DFT results

Compound  Symmetry  Case  Theory  Remark  Result
monoclinic hafnium(IV) oxide  No. 14  complex formed by H in an interstitial position and a Nb-on-Hf substitution, charge +1, spin 1/2, about C1 symmetry, nucleus: Nb with 7 O at 2.05 to 2.20 Å and 1 H at 2.33 Å, part of the defect and with the most spin  DD-PBE0 on HSE06 geometries  transition-metal guests' couplings missed their lab check; the orbital term is left out, and may be large  axial part (A∥ − A<sub>iso</sub>)/2 of the niobium-93 hyperfine tensor -102 MHz
silicon(IV) oxide (SiO<sub>2</sub>)  No. 136  rutile-type structure, uniaxial tension along [110], other stresses relaxed  DFT (r2SCAN)  -  small-strain Young's modulus 592 GPa
O-site vacancy in amorphous quaternary In–Si–Zn–O, In:Si:Zn = 3:1:2  -  E<sub>F</sub> = E<sub>CBM</sub>, μ = ½E(O<sub>2</sub>)  DFT (r2SCAN)  a learned potential made the glass; not checked against measurements; some of its traps are shallow in r2SCAN, and may ionise in a larger cell  std. dev. of formation energy over sites, q = 0 0.71 eV
CH<sub>2</sub>N on the Al/Ru-terminated (110) surface of RuAl  -  -  r2SCAN+rVV10//rev-vdW-DF2  the same calculation in rev-vdW-DF2 missed its lab check; the slab's lower magnetic state isn't used  formation energy E<sub>f</sub> with respect to gaseous CH<sub>4</sub>, NH<sub>3</sub> and H<sub>2</sub> 0.67 eV
Ge(100)-(2×1), with one OH and one H on each dimer, and every OH on the same side of the row  -  etch step (*Ge)2(*GeH)Ge(OH) + HCl(g) → (*Ge)(*GeH)GeCl(OH) + *GeH (HCl breaking the Ge-Ge back bond), at the Ge that starts bonded to O at 1.80, Ge at 2.44, Ge at 2.45 and Ge at 2.52 Å, whose 2.45 Å bond breaks, 1.28 nm² cell  HSE06-D3(BJ)//r2SCAN+rVV10  r2SCAN+rVV10 missed its lab check on barriers; a higher saddle may lie on the way; a lower path may exist; the saddle covers only a later part of the step; the saddle covers only part of the step  backward barrier 1.70 eV
clean Co(0001)  -  ordered monolayer of the carboxylic acid C8H8O2 (R-COOH → RCOO* + ½ H2, R = benzyl), molecular coverage 3.81 nm⁻², 2 per periodic cell  rev-vdW-DF2  this kind of calculation missed its lab check  z<sub>max</sub>(molecules) − z<sub>max</sub>(uncoated surface), excluding H atoms 6.6 Å
adsorbed Zn cluster of size n = 6 on Ta(110)  -  lowest-lying isomer found, unreacted with the support  r2SCAN+rVV10  this method missed its lab check; a much lower form may have been missed  energy released per atom when isolated adatoms aggregate into the cluster (positive if exothermic) 0.11 eV; dissociation energy for loss of one atom as an isolated adatom 0.15 eV; energy per metal atom referenced to the bulk phase of the metal -0.39 eV; average binding energy per atom of the supported cluster, free-atom reference (positive = bound) 2.08 eV; fragmentation energy, N → 4 + 2 atoms, both fragments adsorbed 0.20 eV; fragmentation energy, N → 3 + 3 atoms, both fragments adsorbed 0.20 eV
t-phase HfO<sub>2</sub> (space group P42/nmc) with 3.12 cation% Mg and 6.25 cation% Ta  -  zero external stress, random alloy modelled by one Hf<sub>29</sub>Ta<sub>2</sub>MgO<sub>64</sub> SQS  r2SCAN+rVV10  -  CN_eff(O) 3.2; average bond length of O 2.119 Å
F-doped amorphous In-Zn-O (one F_O, In:Zn = 1:3)  -  site average  HSE06 (relaxed in HSE06) + transition-state theory with r2SCAN prefactors  a learned potential made the glass; not checked against measurements; a lower hop is often missed; one hop doesn't show how mobile it is  log10(rate/s⁻¹) of the lowest-barrier F hop to a new site, q = +1, T = 100 °C -9.1; log10(rate/s⁻¹) of the lowest-barrier F hop to a new site, q = +1, T = 250 °C -2.8; log10(rate/s⁻¹) of the lowest-barrier F hop to a new site, q = +1, T = 400 °C 0.7
O<sub>3</sub>/Cl-covered GaN(0001), 3 Cl per 4 top Ga  -  associative (non-dissociative) adsorption at 0.95 nm⁻²  r2SCAN+rVV10  distant slab atoms move, so it may depend on the cell's size; the slab has an unscreened polarization field; at best metastable, as a reacted form is lower in r2SCAN+rVV10  shortest O_ads–Ga_surf bond distance 1.99 Å; largest change in O–O bond distance upon adsorption 0.101 Å
Ge on Si's site near the interface of SiO2 on Si0.5Ge0.5(001) strained to Si  -  1.2 Å from interface 1 in a-SiO<sub>2</sub>, coordinated by 4 O  TASK  one site in one model; shallow levels aren't counted  stable charge state for E<sub>F</sub> from E<sub>V</sub> to E<sub>C</sub> in Si<sub>0.5</sub>Ge<sub>0.5</sub> 0.00 e
amorphous Ga-Zn oxide (Ga:Zn = 1:5)  -  Zn atom (bonded to 4 O; 3.96 Å from the defect) at an O vacancy (charge 0; the missing O was bonded to 1 Ga and 3 Zn; nearest metals Zn at 1.6 Å, Ga at 1.6 Å, Zn at 2.4 Å, Zn at 2.4 Å and Ga at 3.2 Å)  DFT (r2SCAN)  not checked against measurements; a learned potential made the glass; with the core hole its sign may differ  Zn 1s BE shift (initial state only) vs. mean Zn BE of the defect-free film -0.25 eV; ΔE<sub>B</sub>(Zn 1s, initial state) with respect to the same site in the defect-free cell -0.16 eV
amorphous InGaZnO<sub>4</sub> surface with 6.9 OH groups per nm²  -  band of the O-H stretch of OH bonded to Ga and Mo (one mode per cell) at the reacting site before the step O-H* + O-MoO2Cl* → (O)2MoO2* + HCl (earlier: MoO2Cl2 binds at O-H and loses Cl as HCl), A<sub>cell</sub> = 1.2 nm²  rev-vdW-DF2  not checked against measurements; one small patch, and a learned potential made the glass  I<sub>IR</sub> per cell (E ⊥ surface) 15 km/mol
Al<sub>2</sub>O<sub>3</sub>(1-102) (α phase) with a hydroxylated surface of 4.1 terminal and 4.1 bridging OH per square nanometre  -  etch step *Al + *OH + HI(g) → *Al-I + H2O(g) (HI turning OH into H2O), 1.22 nm² slab model  rev-vdW-DF2//r2SCAN+rVV10  not checked against measurements  overall reaction energy (isolated reactants to isolated products) 0.04 eV; ΔE<sub>rxn</sub> (separated reactants → separated products, best site found) -0.23 eV; relative energy of the adsorbed product state (separated reactants = 0) -1.29 eV
amorphous GaZnO_x (Ga/Zn = 2/1)  -  Zn atom (bonded to 4 O; 2.44 Å from the defect) at interstitial H (charge -1; as a hydroxyl; nearest metals Ga at 2.4 Å, Zn at 2.4 Å, Zn at 2.5 Å, Ga at 3.0 Å and Ga at 3.4 Å)  DFT (r2SCAN)  such values missed their lab check; a learned potential made the glass; metals trap two of the electrons; includes a lasting rearrangement of the glass  ⁶⁷Zn NQCC (C_Q) -18.7 MHz; η (EFG) 0.40
bare wurtzite ZnO(10-10)  -  ordered monolayer of the alcohol C12H26O (R-OH → RO* + H*, R = dodecyl, H* on a surface anion), molecular coverage 2.98 nm⁻², 1 per periodic cell  optB88-vdW on rev-vdW-DF2 geometries  this kind of calculation missed its lab check; such changes were mostly too negative  ΔΦ (vacuum level shift, no band bending) -0.76 eV
zinc-blende Si<sub>0.5</sub>Ge<sub>0.5</sub>  No. 216  Pt-on-Si substitution, an ordered alloy, charge +1, spin 1/2, about C3v symmetry, nucleus: Ge with 4 Si at 2.40 Å, 6.01 Å from the atom with the most spin, mean of 3 alike  r2SCAN on HSE06 geometries  sensitive to the k-mesh  spin-up minus spin-down electron count in the atom's Voronoi cell 0.027 electrons
the reaction MoOCl4* → MoCl4* + O* on Si-terminated Mo3Si(110) precovered with 14.8 H per nm²  -  1.35 nm² cell  RPBE//rev-vdW-DF2  the saddle has no imaginary mode on a rigid slab; the layer rearranges into a higher form than its reference, and a lower one may exist; the saddle is mainly another motion than the bond's breaking  coverage-induced shift of the transition-state energy from its clean-surface value, both relative to the gas phase 0.98 eV
bixbyite diindium trioxide  -  complex formed by a Zn-on-In substitution and a N-on-O substitution, charge +3, spin 1/2, on the In site with 6 O at a mean 2.19 Å, about C1 symmetry, nucleus: In with 6 O at 2.12 to 2.31 Å, 3.39 Å from the atom with the most spin  r2SCAN on HSE06 geometries  -  NQCC of ¹¹⁵In 167 MHz; spin-up minus spin-down electron count in the atom's Voronoi cell 0.007 electrons
YAG (yttrium aluminium garnet)  -  Nb-on-Al substitution, Wyckoff 16a site, 6-fold coordinated by O, mean neighbour distance 1.92 Å  DFT (r2SCAN)  the spin is unsure  local magnetic moment on the Nb atom in charge state 0, within its PAW sphere 1.47 Bohr magnetons; local magnetic moment on the Nb atom in charge state -1, within its PAW sphere 1.86 Bohr magnetons; local magnetic moment on the Nb atom in charge state -2, within its PAW sphere 1.53 Bohr magnetons
beta-gallium sesquioxide  -  complex formed by an O vacancy defect and an Al-on-Ga substitution, O site: 3-fold Ga coordination, mean distance 1.91 Å, Ga site: 6-fold O coordination, mean distance 2.00 Å, net moment 0 μB (q = +2) and 1 μB (q = +1), metastable geometry for q = +2  HISS  one charge is never the lowest (negative U); the pair isn't bound at some charges; one vibration describes it poorly; the host also self-traps holes; such values missed their lab check  luminescence band width at 0 K for capture of a hole by the defect with charge +1 0.52 eV
the gas-phase oxidative addition Mo(EtCp)2 + HI → MoH(EtCp)2I  -  -  ωB97X-D3(BJ)  -  q(Mo) (Hirshfeld, reactant 1) 0.36 e; length of the reacting I–H bond in the second reactant 1.61 Å; second-reactant Mayer bond order for the I–H bond that undergoes reaction 0.99; Hirshfeld charge of the iodine atom in the second reactant -0.06 e
first transition state in the aqueous cleavage of the Si-H bond of Si-H on the dimer of a nine-atom cage cut from Si(100) and capped with H (a cluster model of silicon) by HF2⁻ with NH4⁺  -  3 further explicit waters, etchant at 1 mol/L, its parts already together, associative path; at this point: Si-F forms and 2 H transfers  B3LYP-D4/C-PCM  the vibrations don't confirm a saddle  internuclear distance of the scissile Si–H bond to the leaving group 1.492 Å; silicon–fluorine separation along the forming bond 1.807 Å; angle θ between the incipient bond and the bond to the leaving group (LG) 89 deg
extra Si atom at an interstitial site near the SiO<sub>2</sub>/Si<sub>3</sub>N<sub>4</sub> interface  -  a-Si<sub>3</sub>N<sub>4</sub>, 2.3 Å from interface 1, bonding 2 N (charge +2) / 1 N + 3 Si (charge -2)  HISS  one site in one model; includes a wider rearrangement of the stack; the defect moves or rebonds away from this site; not converged with the cell's size; the same calculation in HSE06 missed its lab check  ε(-1/-2) − E<sub>VBM</sub>, a-Si<sub>3</sub>N<sub>4</sub> 3.77 eV
interstitial O defect in the near-interface region of a SiO<sub>2</sub>/4H-SiC(11-20) stack  -  1.7 Å into the 4H-SiC from interface 2, bonded to 3 Si at charge +2, bonded to 1 C + 1 Si at charge -2  HISS  one site in one model; a metastable level in HSE06; includes a wider rearrangement of the stack; the same calculation in HSE06 missed its lab check  0/-1 CTL referenced to the 4H-SiC VBM 3.46 eV; -1/-2 CTL referenced to the 4H-SiC VBM 3.50 eV
4H-carborundum  -  complex formed by an Al-on-Si substitution and an Al-on-Si substitution, 4H polytype, charge -1, spin 1/2, on the hexagonal site of Si and the hexagonal site of Si, about Cs symmetry, nucleus: Si with 4 C at 1.87 to 1.90 Å, 4.77 Å from the atom with the most spin, mean of 2 alike  DD-PBE0 on HSE06 geometries  rough, as it's sensitive to the k-mesh; the isotropic part lacks core polarization  ²⁹Si isotropic hyperfine coupling constant 14.1 MHz; b(²⁹Si) (A∥ = a + 2b) -2.97 MHz
reactant complex (RC) for the ligand-exchange reaction WH<sub>2</sub>Cl<sub>3</sub> + SiH<sub>4</sub> → WH<sub>3</sub>Cl<sub>2</sub> + SiH<sub>3</sub>Cl in the gas phase  -  doublet spin state  ωB97X-D3(BJ)  a structure keeps a stray imaginary mode  entropy relative to the separated reactants at 298 K and 1 bar -155.4 J/(mol K)
clean m-ZrO<sub>2</sub>(-111)  -  F atom (bonded to B) of intact adsorbed BF3, adsorbed at a surface density of 0.75 × 10¹⁴ per cm²  r2SCAN ΔSCF on r2SCAN+rVV10 geometries  its lab check passed, but had no case like this  F 1s core ionization energy (relative to the vacuum level of the surface with no adsorbate, calibrated using one experimental peak) 691.05 eV
clean Ir(111)  -  Cl atom (bonded to W, and to Ir of the surface; Cl-W 2.55 Å, Cl-surface Ir 2.40 Å; one of 2 alike) of intact adsorbed WOCl4, adsorbed at a surface density of 0.98 × 10¹⁴ per cm²  PBEsol ΔSCF on r2SCAN+rVV10 geometries  not checked against measurements; partly dissociated, with a bond stretched by over 18%; at best metastable, as a reacted form is lower  Cl 2p3/2 binding energy shift relative to Cl bonded to W in gas-phase WOCl<sub>4</sub> (work function of the adsorbate-free surface added) -2.06 eV
amorphous oxide with a metal composition of In:Ga:Zn = 5:1:6  -  O atom (of those within 4 Å) whose 1s level changes most at an O vacancy (charge 0)  r2SCAN with half a core hole  such values missed their lab check; a learned potential made the glass; some sites may ionize in a larger cell; some sites include a lasting rearrangement of the glass  O K-edge XAS centroid (528–548 eV, 1 eV broadening, calibrated to the measured ZnO peak, averaged over the 3 O sites bonded to 2 In, 1 Ga and 1 Zn) 538.41 eV; center of gravity of the O K-edge absorption between 528 and 548 eV, averaged over the 5 sites with 1 In and 3 Zn nearest neighbors (1 eV broadening, calibrated against the experimental ZnO peak) 538.47 eV; O K-edge XAS onset shift vs. the same atom without the defect (mean of 26 sites) -0.24 eV; defect-induced shift of the O K-edge XAS onset for the same atom (lowest of 26 sites) -0.73 eV; displacement of the oxygen K-edge absorption threshold energy from the same atom's defect-free value, maximum over 26 sites 0.53 eV; 1σ width of the distribution of O K-edge absorption onset shifts over 26 sites 0.32 eV
boron nitride (BN)  No. 216  complex formed by an O-on-N substitution and a C-on-B substitution, charge -1, spin 1/2, about Cs symmetry, nucleus: B with 4 N at 1.52 to 1.59 Å, 2.11 Å from the atom with the most spin, mean of 2 alike  hybrid DFT (HSE06)  in a test radical the isotropic part was over 25% off the all-electron value  smallest-magnitude ¹¹B A-tensor principal component 8.99 MHz; principal ¹¹B hyperfine coupling constant with the second-largest absolute value 10.7 MHz; principal ¹¹B hyperfine coupling constant with the largest absolute value 13.0 MHz; core-polarization correction to the ¹¹B Fermi-contact hyperfine coupling 0.31 MHz
layer of atomic O on the Si-terminated C49-TiSi2(021) surface  -  axes a < c < b, 9.8 O atoms/nm²  rev-vdW-DF2  this method missed its lab check on pure metals; the real surface would probably be partly covered by its own adatoms; the layer reconstructs the surface, and other reconstructions may be lower  average binding energy per O with μ_O = E(H<sub>2</sub>O, g) − E(H<sub>2</sub>, g), negative if exothermic -1.31 eV